Simulation summary

crystal & system & theory & remark & ¹¹⁹Sn isotropic hyperfine parameter [MHz] & anisotropic part (A∥ − a)/2 of the ¹¹⁹Sn hyperfine interaction [MHz] \\
\hline
cassiterite (tin dioxide) & Nb$_{Sn}$-Zn$_{Sn}$ complex, charge 0, spin 1/2, about Cs symmetry, nucleus: Sn with 6 O at 2.01 to 2.08 Å, 4.7 Å from the atom with the most spin & r²SCAN on HSE06 geometries & the isotropic part lacks core polarization & 22.8 & 0.41 \\